With ωB97M-V//ωB97X-D3(BJ), we obtain for the gas-phase dissociation Zr(MeCp)Me(OMe) → ZrMe(OMe) + MeCp (remark: not checked against measurements; a ground state's spin is unsure) a bond cleavage energy at 0 K of 4.69 eV.
With ωB97M-V//ωB97X-D3(BJ), we obtain for the gas-phase dissociation ZnMeEt → ZnEt + CH3 (remark: not checked against measurements) a bond cleavage energy at 0 K of 3.12 eV.
With B2GP-PLYP-D3(BJ)//ωB97X-D3(BJ), we obtain for the gas-phase dissociation ReH → Re + H (remark: not checked against measurements) a bond cleavage energy at 0 K of 2.03 eV.
With PBE0-D3(BJ)//ωB97X-D3(BJ), we obtain for the gas-phase dissociation AlCl2(StBu) → AlCl(StBu) + Cl (remark: not checked against measurements) a bond cleavage energy at 0 K of 4.85 eV.
Calculations on the gas-phase dissociation nOctSH → CH3CH2CH2CH2CH2CH2CH2CH2S + H (parent molecule: 1-octanethiol) with ωB97M-V//ωB97X-D3(BJ) (remark: not checked against measurements) yield a bond cleavage energy at 0 K of 3.66 eV.
Calculations on the reaction Hf(NH$_2$)$_4$(g) → Hf(NH$_2$)$_3$(g) + NH$_2$(g) with r2SCAN-D4//ωB97X-D3(BJ) (remark: not checked against measurements) yield a bond cleavage energy at 0 K of 4.35 eV.
Calculations on the gas-phase dissociation InMe(NH2) → In(NH2) + CH3 with ωB97M-V//ωB97X-D3(BJ) (remark: not checked against measurements) yield a bond cleavage energy at 0 K of 0.82 eV.
Calculations on H atom loss from gaseous BHI to form BI with PBE0-D3(BJ)//ωB97X-D3(BJ) (remark: not checked against measurements) yield a bond cleavage energy at 0 K of 3.07 eV.
With CCSD(T)//ωB97X-D3(BJ), we obtain for H atom loss from gaseous BH$_3$(NH$_3$) to form BH$_2$(NH$_3$) (remark: not checked against measurements) a bond cleavage energy at 0 K of 4.33 eV.
With B2GP-PLYP-D3(BJ)//ωB97X-D3(BJ), we obtain for the gas-phase dissociation Hf(NEt2)2 → Hf(NEt2) + NEt2 (remark: not checked against measurements) a bond cleavage energy at 0 K of 3.91 eV.
With PBE0-D3(BJ)//ωB97X-D3(BJ), we obtain for the gas-phase dissociation Zn(OSiMe3)2 → Zn(OSiMe3) + OSiMe3 (remark: not checked against measurements) a bond cleavage energy at 0 K of 4.26 eV.
Calculations on the reaction ZrCl(OH)$_3$(g) → ZrCl(OH)$_2$(g) + OH(g) with ωB97M-V//ωB97X-D3(BJ) (remark: not checked against measurements) yield a bond cleavage energy at 0 K of 5.38 eV.
With r2SCAN-D4//ωB97X-D3(BJ), we obtain for the gas-phase dissociation SnCl2(NMe3) → SnCl2 + NMe3 (remark: not checked against measurements) a bond cleavage energy at 0 K of 1.15 eV.
Calculations on the gas-phase dissociation GaH3(NCMe) → GaH2(NCMe) + H (NCMe: acetonitrile) with PBE0-D3(BJ)//ωB97X-D3(BJ) (remark: not checked against measurements) yield a bond cleavage energy at 0 K of 3.33 eV.
With r2SCAN-D4//ωB97X-D3(BJ), we obtain for the gas-phase dissociation AgCl(N2) → AgCl + N2 (remark: not checked against measurements) a bond cleavage energy at 0 K of 0.69 eV.
Calculations on the gas-phase dissociation AlEt → Al + C2H5 with r2SCAN-D4//ωB97X-D3(BJ) (remark: not checked against measurements) yield a bond cleavage energy at 0 K of 2.48 eV.
With CCSD(T)//ωB97X-D3(BJ), we obtain for the gas-phase dissociation SiMe2(OH)2 → SiMe(OH)2 + CH3 (remark: not checked against measurements) a bond cleavage energy at 0 K of 4.06 eV.
Calculations on the gas-phase dissociation InMe2Cl → InMe2 + Cl with CCSD(T)//ωB97X-D3(BJ) (remark: not checked against measurements) yield a bond cleavage energy at 0 K of 4.32 eV.
With B2GP-PLYP-D3(BJ)//ωB97X-D3(BJ), we obtain for O atom loss from gaseous MoOF$_4$ to form MoF$_4$ (remark: not checked against measurements) a bond cleavage energy at 0 K of 6.13 eV.
Calculations on Br atom loss from gaseous CBrI to form CI with B2GP-PLYP-D3(BJ)//ωB97X-D3(BJ) (remark: not checked against measurements) yield a bond cleavage energy at 0 K of 2.68 eV.
With PBE0-D3(BJ)//ωB97X-D3(BJ), we obtain for the reaction As(SH)$_3$(g) → As(SH)$_2$(g) + SH(g) (remark: not checked against measurements) a bond cleavage energy at 0 K of 2.45 eV.
Calculations on the gas-phase dissociation ZnEt(SiMe3) → Zn(SiMe3) + C2H5 with ωB97M-V//ωB97X-D3(BJ) (remark: not checked against measurements) yield a bond cleavage energy at 0 K of 2.71 eV.
With CCSD(T)//ωB97X-D3(BJ), we obtain for the gas-phase dissociation Zr(NMe2)(OH) → Zr(OH) + NMe2 (remark: not checked against measurements; a ground state's spin is unsure) a bond cleavage energy at 0 K of 3.73 eV.
With CCSD(T)//ωB97X-D3(BJ), we obtain for the gas-phase dissociation SnCl(NMe2) → Sn(NMe2) + Cl (remark: not checked against measurements) a bond cleavage energy at 0 K of 4.10 eV.